First-principles data

r2SCAN+rVV10 gives SrSe3 (P-42_1m, No. 113) a total magnetic moment per atom of 0.0 μ_B/atom.
DFT-r2SCAN predicts that BiSbTe2Se (R3m, No. 160) has a total magnetic moment per atom of 0.0 μ_B/atom.
r2SCAN+U predicts that TaTiCrO6 (P4_2nm, No. 102) has a total magnetic moment per atom of 0.0 μ_B/atom.
DFT-r2SCAN gives SnY2S4 (R-3m, No. 166) a total magnetic moment per atom of 0.0 μ_B/atom.
DFT-r2SCAN gives LiSr3CeMgCd4As7 (R3m) (remark: the magnetic order is undecided) a total magnetic moment per atom of 0.0 μ_B/atom.
DFT-PBEsol gives Sr6Ge3N4 (Ccce, No. 68) a total magnetic moment per atom of 0.0 μ_B/atom.
r2SCAN+rVV10 predicts that In3Se4 (P1, No. 1) has a total magnetic moment per atom of 0.0 μ_B/atom.
DFT-r2SCAN predicts that Mn4Fe8GeSi3 (R-3m) has a total magnetic moment per atom of 0.0 μ_B/atom.